Relaxed structures from a DFT study of interstitial O near the interface of SiO2 on Si(111)

They can include metastable forms and reference structures, such as a clean host or a free molecule. Learned potentials proposed many of the starting structures, and made any amorphous part.

A periodic cell (H6O86Si182, charge -1, net moment 1 μB), relaxed in r2SCAN:
274
Lattice="11.5491 0 0 0 13.3358 0 -0.2515 0.7446 30.4363" pbc="T T T"
Si 9.515 3.61 0.54
Si 7.587 0.182 0.618
Si 9.562 10.245 0.643
Si 5.582 10.312 0.645
Si 11.409 0.264 0.68
Si 1.93 3.436 0.73
Si 0.014 6.88 0.724
Si 3.735 6.918 0.723
Si 1.833 10.264 0.705
Si 3.753 0.373 0.78
Si 5.651 3.591 0.804
Si 7.603 6.843 0.849
Si 7.567 9.159 1.333
Si 7.622 2.447 1.371
Si 11.431 2.494 1.423
Si 1.822 12.507 1.428
Si 1.881 5.704 1.48
Si 9.594 5.791 1.478
Si 3.734 9.141 1.502
Si 11.47 9.125 1.464
Si 5.651 12.501 1.476
Si 9.514 12.456 1.462
Si 5.641 5.808 1.573
Si 3.799 2.491 1.74
Si 7.604 9.16 3.736
Si 7.632 2.47 3.764
Si 11.457 2.492 3.802
Si 1.862 5.772 3.841
Si 9.576 5.8 3.83
Si 11.464 9.141 3.819
Si 3.763 9.152 3.848
Si 1.832 12.496 3.802
Si 5.678 12.493 3.834
Si 9.532 12.477 3.817
Si 5.672 5.82 3.903
Si 3.779 2.488 4.029
Si 1.811 1.364 4.647
Si 9.54 1.369 4.597
Si 7.63 4.696 4.588
Si 11.478 4.693 4.64
Si 1.838 8.017 4.598
Si 9.522 8.042 4.581
Si 5.7 8.06 4.62
Si 3.749 11.383 4.62
Si 7.606 11.364 4.593
Si 11.462 11.371 4.598
Si 5.732 1.364 4.655
Si 3.768 4.72 4.722
Si 1.829 1.371 7.005
Si 5.727 1.373 7
Si 9.549 1.381 6.961
Si 3.778 4.723 7.047
Si 7.637 4.716 6.95
Si 11.483 4.711 6.988
Si 1.851 8.038 6.955
Si 5.709 8.064 6.978
Si 9.541 8.051 6.955
Si 3.767 11.388 6.982
Si 7.625 11.374 6.957
Si 11.468 11.381 6.958
Si 1.835 10.261 7.745
Si 3.779 0.278 7.773
Si 7.64 0.254 7.766
Si 11.452 0.258 7.779
Si 1.845 3.599 7.786
Si 5.724 3.606 7.761
Si 9.549 3.605 7.75
Si 7.623 6.939 7.766
Si 11.473 6.943 7.752
Si 3.779 6.955 7.773
Si 5.699 10.284 7.768
Si 9.548 10.272 7.76
Si 3.79 0.29 10.139
Si 7.64 0.266 10.118
Si 11.458 0.269 10.138
Si 1.857 3.615 10.132
Si 5.739 3.618 10.106
Si 9.559 3.623 10.101
Si -0.055 6.955 10.113
Si 3.788 6.955 10.121
Si 7.631 6.955 10.136
Si 1.839 10.265 10.1
Si 5.712 10.293 10.127
Si 9.56 10.287 10.128
Si -0.082 2.506 10.89
Si 3.807 2.538 10.889
Si 7.654 2.49 10.891
Si 1.869 5.838 10.916
Si 5.7 5.83 10.916
Si 9.57 5.85 10.89
Si -0.082 9.163 10.941
Si 3.775 9.18 10.882
Si 7.64 9.187 10.923
Si 1.851 12.487 10.869
Si 5.716 12.509 10.933
Si 9.534 12.5 10.961
Si -0.067 2.521 13.233
Si 7.677 2.498 13.24
Si 3.829 2.578 13.236
Si 9.595 5.867 13.241
Si 3.779 9.186 13.222
Si 1.858 12.485 13.21
Si 1.891 5.846 13.281
Si 5.702 5.828 13.278
Si -0.086 9.164 13.318
Si 7.653 9.204 13.289
Si 5.724 12.523 13.3
Si 9.519 12.52 13.336
Si 1.9 1.406 13.85
Si 5.727 1.443 14.024
Si -0.043 4.737 14.038
Si 7.677 4.731 13.952
Si 5.711 8.077 13.961
Si -0.086 11.413 14.037
Si 3.784 11.394 14.024
Si 9.588 1.422 14.12
Si 9.525 8.048 14.146
Si 1.878 8.069 14.052
Si 3.783 4.76 14.197
Si 7.603 11.396 14.203
Si 1.95 1.396 16.136
Si 7.714 4.713 16.269
Si 5.712 8.084 16.279
Si 5.727 1.475 16.366
Si -0.004 4.762 16.39
Si 1.895 8.081 16.404
Si -0.114 11.428 16.38
Si 3.768 11.389 16.37
Si 9.625 1.461 16.512
Si 9.495 8.004 16.548
Si 7.571 11.394 16.631
Si 3.791 4.778 16.65
Si 3.821 13.629 17.033
Si 1.799 10.317 17.102
Si 0.087 13.677 17.072
Si 1.83 3.498 17.171
Si 5.825 3.699 17.193
Si 7.466 6.842 17.191
Si -0.022 6.98 17.188
Si 9.561 10.256 17.25
Si 7.621 13.72 17.177
Si 9.632 3.73 17.261
Si 3.86 7.098 17.312
Si 5.578 10.2 17.288
H 3.775 13.657 18.512
O 0.544 0.502 18.656
O 1.535 3.031 18.743
O 6.934 6.513 18.736
O 1.691 10.338 18.731
O 7.432 0.692 18.787
O 6.179 3.931 18.793
O 9.736 3.96 18.898
O 4.12 7.488 18.91
O 5.226 9.898 18.884
O 9.769 10.165 18.887
Si 0.201 6.86 19.522
Si 1.216 1.667 19.569
Si 6.579 5.23 19.706
H 1.237 5.863 19.873
Si 4.563 8.756 19.871
O 10.281 6.325 20.047
O 8.067 11.826 19.962
O 0.652 8.316 20.127
Si 8.068 13.423 20.135
Si 9.548 4.877 20.243
Si 1.645 9.608 20.169
Si 8.962 10.511 20.248
O 9.575 0.614 20.316
O 2.564 1.11 20.255
O 7.957 4.968 20.513
O 3.174 9.246 20.556
O 7.948 9.347 20.639
O 5.328 5.426 20.705
O 0.185 1.947 20.77
O 5.604 8.457 21.075
O 1.089 10.701 21.212
O 7.253 0.548 21.412
O 10.005 10.76 21.44
Si 10.65 0.964 21.465
O 4.778 1.335 21.528
O 10.205 4.205 21.533
Si 3.188 1.441 21.704
Si 6.913 9.087 21.871
Si -0.154 11.316 22.028
O 11.349 12.932 21.959
O 2.751 2.931 22.174
Si 5.166 5.569 22.329
Si 6.032 0.823 22.402
O 1.244 6.633 22.644
O 6.429 10.485 22.565
O 10.018 1.845 22.673
O 3.809 6.398 22.703
O 6.487 6.301 22.779
O 2.64 13.734 22.828
Si 10.46 3.406 22.907
O 5.179 4.098 23.016
H 0.42 6.914 23.049
O 7.722 8.269 22.984
O 5.615 12.827 23.17
O 0.456 3.414 23.284
O 6.499 1.915 23.47
O -0.018 10.833 23.55
Si 2.02 3.344 23.57
Si 2.488 6.264 23.628
Si 6.086 11.431 23.817
Si 5.984 3.281 24.148
O 9.736 4.126 24.131
Si 6.996 7.133 24.111
O 2.49 4.744 24.161
Si 2.276 0.643 24.398
O 2.36 2.224 24.682
O 8.363 6.352 24.677
O 4.827 10.982 24.722
O 0.75 13.555 24.667
O 7.283 3.94 24.804
O 7.343 11.712 24.819
O 6.516 8.519 24.874
O 2.293 10.823 24.893
H 9.86 13.027 24.851
O 2.329 7.117 25.001
Si 0.71 10.549 24.954
Si 8.608 4.812 25.056
O 5.762 6.27 25.091
O 0.553 8.998 25.319
O 3.323 13.173 25.324
O 4.97 2.931 25.359
Si 3.566 11.58 25.518
Si 11.101 13.018 25.618
Si 1.454 7.906 26.095
O 0.028 11.519 26.056
Si 7.545 11.919 26.407
O 9.071 4.654 26.614
Si 5.716 6.121 26.672
O 7.567 13.486 26.817
Si 5.066 3.19 26.944
O 8.945 11.237 26.864
O 10.913 13.935 26.927
O 0.333 7.094 26.968
O 3.768 11.342 27.113
O 5.831 4.586 27.209
O 6.999 6.924 27.211
O 2.484 8.54 27.177
O 6.37 11.224 27.243
O 4.347 6.681 27.332
O 3.594 3.263 27.592
O 5.834 1.964 27.663
O 8.391 2.421 27.808
O 10.87 3.111 27.804
O 10.623 9.337 27.814
Si 7.27 1.289 27.92
O 1.513 1.734 27.93
Si 9.361 3.699 27.871
Si -0.088 1.624 28.029
Si 3.771 8.01 28.007
O 4.914 9.149 28.023
Si 5.024 10.756 27.954
O 9.453 7.016 28.11
Si 10.891 7.746 28.075
Si 9.288 10.226 28.07
O 8.049 9.194 28.248
Si 7.943 7.579 28.285
Si 2.644 2.597 28.689
O 9.191 4.42 29.326
O 9.437 11.084 29.437
O 7.3 14.02 29.425
O 11.032 1.036 29.477
O 0.009 7.57 29.535
O 3.349 7.676 29.528
O 5.047 11.302 29.477
O 3.47 1.545 29.62
O 1.948 3.784 29.576
H 1.602 10.975 29.65
O 7.275 7.199 29.697
H 5.228 4.358 29.761

A periodic cell (H6O86Si182), relaxed in r2SCAN:
274
Lattice="11.5491 0 0 0 13.3358 0 -0.2515 0.7446 30.4363" pbc="T T T"
Si 9.512 3.609 0.53
Si 7.584 0.181 0.608
Si 9.56 10.243 0.636
Si 5.577 10.313 0.636
Si 11.405 0.262 0.67
Si 1.929 3.43 0.718
Si 0.014 6.876 0.717
Si 3.731 6.916 0.713
Si 1.831 10.262 0.696
Si 3.749 0.372 0.769
Si 5.652 3.591 0.794
Si 7.601 6.84 0.84
Si 7.569 9.159 1.331
Si 7.625 2.446 1.369
Si 11.434 2.494 1.42
Si 1.823 12.506 1.425
Si 1.886 5.7 1.481
Si 9.599 5.79 1.476
Si 3.736 9.14 1.499
Si 11.473 9.123 1.463
Si 5.654 12.503 1.476
Si 9.516 12.455 1.46
Si 5.644 5.808 1.571
Si 3.806 2.492 1.735
Si 7.602 9.159 3.732
Si 7.631 2.469 3.759
Si 11.456 2.491 3.796
Si 1.861 5.77 3.839
Si 9.574 5.799 3.826
Si 11.463 9.139 3.815
Si 3.761 9.15 3.843
Si 1.83 12.495 3.796
Si 5.676 12.492 3.831
Si 9.53 12.477 3.812
Si 5.67 5.819 3.899
Si 3.776 2.487 4.022
Si 1.812 1.363 4.647
Si 9.542 1.37 4.596
Si 7.631 4.695 4.588
Si 11.48 4.692 4.64
Si 1.84 8.017 4.599
Si 9.523 8.043 4.581
Si 5.702 8.061 4.62
Si 3.75 11.383 4.619
Si 7.607 11.363 4.593
Si 11.463 11.371 4.598
Si 5.734 1.365 4.654
Si 3.77 4.72 4.723
Si 7.636 4.716 6.949
Si 1.828 1.37 7.003
Si 5.725 1.373 6.997
Si 9.548 1.38 6.958
Si 3.777 4.722 7.046
Si 11.482 4.711 6.986
Si 1.85 8.037 6.954
Si 5.709 8.064 6.977
Si 9.54 8.05 6.954
Si 3.766 11.388 6.98
Si 7.624 11.373 6.955
Si 11.467 11.381 6.956
Si 1.837 10.261 7.746
Si 3.78 0.278 7.774
Si 7.641 0.254 7.766
Si 11.453 0.258 7.78
Si 1.847 3.599 7.787
Si 5.726 3.606 7.762
Si 9.551 3.605 7.751
Si 7.624 6.939 7.768
Si 11.475 6.944 7.753
Si 3.781 6.956 7.774
Si 5.7 10.285 7.769
Si 9.55 10.272 7.761
Si 3.789 0.29 10.138
Si 7.639 0.266 10.117
Si 11.457 0.268 10.138
Si 1.857 3.614 10.132
Si 5.739 3.618 10.106
Si 9.558 3.623 10.1
Si -0.056 6.954 10.113
Si 3.788 6.954 10.12
Si 7.63 6.955 10.136
Si 1.838 10.264 10.1
Si 5.711 10.293 10.127
Si 9.559 10.288 10.127
Si -0.08 2.506 10.892
Si 3.809 2.539 10.892
Si 7.656 2.49 10.893
Si 1.871 5.839 10.918
Si 5.701 5.83 10.919
Si 9.572 5.851 10.892
Si -0.081 9.164 10.943
Si 3.776 9.181 10.883
Si 7.641 9.188 10.925
Si 1.853 12.488 10.872
Si 5.717 12.511 10.935
Si 9.535 12.501 10.964
Si -0.068 2.521 13.234
Si 7.676 2.497 13.241
Si 3.828 2.578 13.237
Si 9.595 5.866 13.24
Si 3.778 9.186 13.222
Si 1.857 12.485 13.211
Si 1.89 5.846 13.281
Si 5.7 5.828 13.28
Si -0.088 9.163 13.318
Si 7.653 9.205 13.289
Si 5.723 12.523 13.301
Si 9.516 12.52 13.337
Si 1.903 1.407 13.855
Si 5.73 1.444 14.031
Si -0.04 4.738 14.042
Si 7.68 4.732 13.955
Si 5.713 8.078 13.965
Si -0.083 11.415 14.041
Si 3.787 11.395 14.027
Si 9.591 1.423 14.126
Si 9.527 8.049 14.149
Si 1.881 8.07 14.056
Si 3.785 4.762 14.204
Si 7.605 11.397 14.21
Si 1.949 1.395 16.14
Si 7.712 4.711 16.269
Si 5.71 8.084 16.281
Si 5.724 1.476 16.371
Si -0.004 4.765 16.391
Si 1.89 8.081 16.405
Si -0.117 11.428 16.382
Si 3.767 11.39 16.37
Si 9.622 1.462 16.515
Si 9.495 8.001 16.546
Si 7.571 11.395 16.636
Si 3.787 4.778 16.654
Si 3.822 13.63 17.042
Si 1.803 10.319 17.109
Si 0.09 13.678 17.08
Si 1.83 3.497 17.181
Si 5.829 3.702 17.201
Si 7.47 6.844 17.197
Si -0.019 6.981 17.198
Si 7.622 13.723 17.188
Si 9.636 3.734 17.269
Si 3.862 7.102 17.32
Si 5.581 10.202 17.297
Si 9.566 10.253 17.255
H 3.777 13.653 18.522
O 0.544 0.502 18.661
O 1.53 3.03 18.747
O 6.939 6.515 18.737
O 1.692 10.342 18.734
O 7.429 0.696 18.794
O 6.184 3.936 18.797
O 9.74 3.967 18.9
O 4.118 7.493 18.913
O 5.223 9.9 18.886
O 9.776 10.15 18.887
Si 0.205 6.866 19.536
Si 1.214 1.666 19.581
Si 6.584 5.234 19.714
H 1.243 5.868 19.878
Si 4.56 8.76 19.879
O 8.083 11.825 19.936
O 10.282 6.332 20.049
O 0.651 8.324 20.13
Si 8.068 13.419 20.14
Si 1.643 9.617 20.178
Si 8.965 10.507 20.246
O 9.569 0.626 20.321
O 2.566 1.109 20.255
Si 9.553 4.882 20.251
O 7.963 4.971 20.516
O 3.172 9.252 20.559
O 7.942 9.348 20.629
O 5.331 5.436 20.704
O 0.183 1.946 20.777
O 5.603 8.46 21.077
O 1.085 10.714 21.211
O 10.003 10.756 21.44
O 7.248 13.852 21.421
Si 10.643 0.97 21.475
O 4.779 1.319 21.53
O 10.217 4.21 21.533
Si 3.191 1.434 21.708
Si 6.91 9.097 21.869
Si -0.161 11.319 22.034
O 11.334 12.935 21.967
O 2.758 2.926 22.176
Si 5.171 5.579 22.331
Si 6.029 0.81 22.411
O 1.243 6.624 22.643
O 6.432 10.495 22.554
O 10.013 1.856 22.68
O 3.81 6.4 22.699
O 6.491 6.32 22.774
O 2.635 13.728 22.828
Si 10.467 3.415 22.913
O 5.194 4.104 23.008
O 7.748 8.28 22.974
H 0.418 6.896 23.052
O 5.611 12.823 23.191
O 0.464 3.411 23.287
O 6.503 1.914 23.463
Si 2.028 3.341 23.573
Si 2.49 6.26 23.626
O -0.023 10.829 23.552
Si 6.084 11.418 23.824
Si 5.993 3.283 24.14
O 9.748 4.151 24.13
Si 6.983 7.146 24.119
O 2.5 4.741 24.161
Si 2.274 0.638 24.4
O 2.365 2.219 24.685
O 8.354 6.364 24.681
O 4.824 10.971 24.726
O 0.746 13.556 24.668
O 7.294 3.937 24.796
O 6.466 8.516 24.815
O 7.345 11.701 24.82
H 9.855 13.021 24.846
O 2.289 10.816 24.893
O 2.329 7.115 24.998
Si 0.706 10.544 24.956
Si 8.609 4.824 25.052
O 5.756 6.24 25.088
O 0.547 8.994 25.322
O 3.319 13.166 25.326
O 4.977 2.936 25.351
Si 3.563 11.572 25.516
Si 11.097 13.014 25.614
Si 1.454 7.904 26.091
O 0.025 11.518 26.057
Si 7.546 11.912 26.405
O 9.069 4.659 26.611
Si 5.716 6.115 26.672
O 7.57 13.48 26.814
Si 5.068 3.188 26.936
O 8.947 11.233 26.864
O 10.904 13.933 26.923
O 0.337 7.088 26.969
O 3.765 11.336 27.113
O 5.832 4.582 27.217
O 6.998 6.922 27.206
O 2.483 8.539 27.174
O 6.373 11.221 27.249
O 4.349 6.679 27.334
O 3.594 3.259 27.582
O 5.832 1.959 27.657
O 8.389 2.421 27.806
O 10.868 3.112 27.803
O 10.627 9.333 27.819
Si 7.269 1.287 27.909
O 1.508 1.729 27.928
Si 9.358 3.699 27.862
Si -0.093 1.622 28.02
Si 3.77 8.009 28.001
O 4.911 9.148 28.04
Si 5.023 10.754 27.95
O 9.455 7.012 28.111
Si 10.892 7.74 28.07
Si 9.29 10.221 28.067
Si 7.944 7.576 28.277
O 8.051 9.191 28.255
Si 2.643 2.594 28.675
O 9.19 4.418 29.322
O 9.441 11.082 29.436
O 7.298 14.02 29.419
O 11.028 1.036 29.472
O 0.011 7.563 29.534
O 3.34 7.668 29.524
O 5.044 11.309 29.474
O 3.469 1.545 29.614
O 1.951 3.781 29.57
H 1.598 10.973 29.641
O 7.277 7.191 29.693
H 5.23 4.358 29.753

A periodic cell (H6O86Si182, charge -1, net moment 1 μB), relaxed in r2SCAN:
274
Lattice="11.5491 0 0 0 13.3358 0 -0.2515 0.7446 30.4363" pbc="T T T"
Si 9.535 3.613 0.54
Si 7.595 0.18 0.634
Si 11.414 0.265 0.666
Si 1.953 3.435 0.699
Si 0.011 6.871 0.708
Si 3.731 6.937 0.734
Si 9.569 10.237 0.658
Si 1.84 10.259 0.707
Si 5.58 10.306 0.657
Si 3.765 0.372 0.755
Si 5.663 3.587 0.792
Si 7.61 6.835 0.834
Si 7.57 9.151 1.33
Si 7.636 2.449 1.368
Si 11.453 2.494 1.409
Si 1.83 12.508 1.411
Si 1.883 5.7 1.466
Si 9.597 5.788 1.483
Si 3.735 9.147 1.531
Si 11.479 9.114 1.464
Si 5.654 12.499 1.478
Si 9.525 12.452 1.464
Si 5.643 5.807 1.556
Si 3.81 2.485 1.725
Si 7.606 9.151 3.735
Si 7.64 2.467 3.763
Si 11.468 2.488 3.793
Si 1.865 5.766 3.832
Si 9.579 5.795 3.835
Si 11.47 9.131 3.819
Si 1.837 12.493 3.791
Si 5.681 12.489 3.836
Si 9.54 12.472 3.817
Si 5.675 5.815 3.891
Si 3.765 9.151 3.869
Si 3.785 2.481 4.017
Si 1.818 1.358 4.644
Si 9.55 1.365 4.591
Si 7.631 4.691 4.589
Si 11.484 4.687 4.637
Si 1.841 8.008 4.604
Si 9.526 8.037 4.584
Si 5.705 8.052 4.623
Si 3.75 11.384 4.627
Si 7.61 11.357 4.59
Si 11.47 11.364 4.595
Si 5.737 1.361 4.653
Si 3.771 4.713 4.713
Si 1.833 1.362 7.004
Si 5.729 1.365 7.001
Si 9.553 1.371 6.957
Si 3.78 4.714 7.041
Si 7.637 4.708 6.953
Si 11.486 4.703 6.987
Si 1.852 8.028 6.96
Si 9.543 8.043 6.96
Si 5.712 8.053 6.98
Si 3.768 11.384 6.988
Si 7.628 11.364 6.955
Si 11.472 11.372 6.958
Si 9.552 3.594 7.747
Si 1.838 10.252 7.749
Si 7.643 0.244 7.763
Si 11.455 0.248 7.781
Si 3.781 0.271 7.782
Si 1.847 3.59 7.786
Si 5.723 3.597 7.765
Si 3.782 6.944 7.774
Si 7.625 6.93 7.771
Si 11.475 6.934 7.755
Si 5.701 10.275 7.767
Si 9.551 10.263 7.763
Si 3.789 0.279 10.15
Si 7.641 0.252 10.117
Si 11.457 0.255 10.142
Si 1.857 3.603 10.133
Si 5.735 3.606 10.113
Si 9.56 3.607 10.097
Si -0.053 6.944 10.117
Si 3.789 6.942 10.122
Si 7.63 6.943 10.142
Si 1.84 10.255 10.106
Si 5.712 10.28 10.126
Si 9.56 10.275 10.134
Si -0.081 2.491 10.894
Si 3.802 2.527 10.901
Si 7.654 2.475 10.888
Si 1.871 5.826 10.919
Si 5.698 5.818 10.924
Si 9.572 5.834 10.883
Si -0.079 9.153 10.948
Si 3.776 9.166 10.885
Si 7.637 9.176 10.929
Si 1.849 12.476 10.882
Si 5.717 12.495 10.935
Si 9.533 12.487 10.97
Si -0.069 2.503 13.24
Si 7.674 2.48 13.236
Si 9.597 5.845 13.227
Si 3.779 9.17 13.226
Si 1.85 12.468 13.227
Si 3.819 2.563 13.251
Si 1.893 5.833 13.284
Si 5.697 5.816 13.289
Si -0.083 9.152 13.326
Si 7.647 9.191 13.297
Si 5.724 12.502 13.303
Si 9.513 12.501 13.348
Si 1.893 1.388 13.876
Si 7.678 4.714 13.94
Si 5.723 1.423 14.017
Si -0.04 4.722 14.035
Si 5.706 8.064 13.981
Si 3.782 11.378 14.027
Si 9.582 1.406 14.124
Si 9.524 8.025 14.122
Si 1.881 8.054 14.063
Si -0.094 11.398 14.065
Si 3.779 4.747 14.216
Si 7.598 11.379 14.228
Si 1.937 1.375 16.168
Si 7.714 4.692 16.252
Si 5.705 8.074 16.303
Si 5.72 1.452 16.354
Si -0.001 4.753 16.385
Si 1.902 8.066 16.418
Si -0.132 11.407 16.416
Si 3.769 11.369 16.371
Si 9.614 1.446 16.516
Si 9.495 7.974 16.508
Si 3.784 4.768 16.678
Si 7.571 11.374 16.668
Si 3.82 13.606 17.037
Si 1.798 10.305 17.105
Si 0.066 13.661 17.103
Si 1.817 3.483 17.194
Si 5.825 3.675 17.171
Si 7.473 6.823 17.168
Si -0.025 6.972 17.181
Si 7.607 13.71 17.192
Si 9.637 3.717 17.25
Si 5.567 10.186 17.327
Si 9.55 10.195 17.269
Si 3.864 7.092 17.363
H 3.799 13.625 18.517
O 0.476 0.512 18.703
O 6.963 6.482 18.718
O 1.705 10.333 18.734
O 7.391 0.729 18.794
O 1.487 3.028 18.765
O 6.211 3.891 18.767
O 9.771 3.955 18.882
O 5.17 9.899 18.907
O 9.733 9.941 18.887
O 4.123 7.484 18.958
Si 0.202 6.87 19.517
Si 1.196 1.661 19.599
Si 6.617 5.192 19.668
H 1.252 5.88 19.849
O 8.56 12.005 19.762
Si 4.562 8.758 19.935
O 10.298 6.308 20.054
O 0.649 8.319 20.134
Si 8.112 13.494 20.117
O 2.582 1.121 20.229
Si 9.572 4.857 20.233
Si 1.635 9.619 20.179
Si 8.949 10.495 20.209
O 9.42 1.031 20.45
O 7.979 4.921 20.492
O 7.635 9.683 20.533
O 3.152 9.251 20.593
O 5.352 5.379 20.661
O 0.241 1.917 20.868
O 5.57 8.458 21.156
O 1.055 10.738 21.187
O 9.988 10.563 21.442
O 7.14 13.551 21.376
Si 10.607 1.038 21.538
O 10.225 4.171 21.522
O 4.777 1.316 21.552
Si 3.183 1.436 21.691
O 11.117 12.885 21.891
Si 6.896 9.104 21.997
Si 11.314 11.274 21.995
O 2.751 2.929 22.167
O 8.287 8.251 22.238
Si 5.214 5.49 22.273
Si 6.037 0.763 22.389
O 1.367 6.596 22.608
O 6.501 10.627 22.565
O 6.622 6.08 22.747
O 3.927 6.388 22.716
O 10.14 1.897 22.84
O 2.605 13.729 22.8
Si 10.516 3.485 22.945
O 5.168 4.037 23.002
H 0.528 6.882 22.976
O 6.651 1.933 23.313
O 0.508 3.597 23.327
O 5.566 12.911 23.344
O -0.021 10.861 23.534
Si 2.065 3.374 23.575
Si 2.587 6.256 23.626
O 6.598 8.47 23.687
Si 6.094 11.469 23.851
Si 6.045 3.214 24.077
O 9.755 4.27 24.117
Si 6.845 6.945 24.085
O 2.627 4.74 24.18
Si 2.26 0.636 24.374
O 0.732 13.556 24.64
O 2.354 2.219 24.668
O 7.281 3.976 24.756
O 8.256 6.405 24.75
O 4.852 10.949 24.76
Si 0.713 10.549 24.924
O 2.303 10.802 24.881
O 7.351 11.72 24.867
H 9.846 13.008 24.855
O 2.366 7.123 24.989
Si 8.598 4.847 25.062
O 5.638 6.441 25.106
O 5.068 2.791 25.304
O 0.554 8.991 25.277
O 3.303 13.159 25.3
Si 3.568 11.571 25.509
Si 11.098 13.009 25.604
O 0.041 11.514 26.04
Si 1.459 7.911 26.062
Si 7.554 11.948 26.443
O 9.046 4.657 26.615
Si 5.658 6.159 26.687
O 7.578 13.517 26.833
Si 5.076 3.156 26.877
O 0.34 7.096 26.939
O 8.955 11.263 26.893
O 10.921 13.933 26.913
O 5.791 4.597 27.083
O 3.764 11.366 27.113
O 6.951 6.971 27.186
O 2.47 8.559 27.157
O 6.379 11.257 27.289
O 4.307 6.68 27.39
O 3.598 3.225 27.512
O 5.858 2.004 27.69
O 8.409 2.436 27.845
O 10.883 3.119 27.773
O 10.628 9.335 27.801
Si 7.284 1.308 27.946
O 1.517 1.73 27.925
Si 9.379 3.711 27.876
Si -0.084 1.626 28.013
O 9.44 7.019 28.03
Si 10.887 7.739 28.043
Si 3.744 8.048 28.014
O 4.912 9.161 27.971
Si 5.014 10.775 27.958
Si 9.3 10.23 28.076
O 8.051 9.199 28.226
Si 7.94 7.586 28.261
Si 2.667 2.594 28.654
O 9.229 4.448 29.322
O 7.301 14.018 29.438
O 11.023 1.05 29.462
O 1.995 3.796 29.541
O -0.027 7.541 29.513
O 3.323 7.762 29.539
O 9.452 11.066 29.451
O 5.009 11.278 29.491
O 3.496 1.55 29.592
H 5.246 4.347 29.747
O 7.299 7.186 29.677
H 1.621 10.952 29.652
